Ag3Mn3VS8 (R-3m), on the lattice of Ag3Mn3VSe8 | PBEsol | electronic DOS in a window of about ±0.4 eV centered on the Fermi energy: 0.412 states/eV per atom | spin polarization near E_F: 79.68 % | c11: 71.79 GPa | c12: 24.49 GPa | c13: 23.17 GPa | c33: 49.30 GPa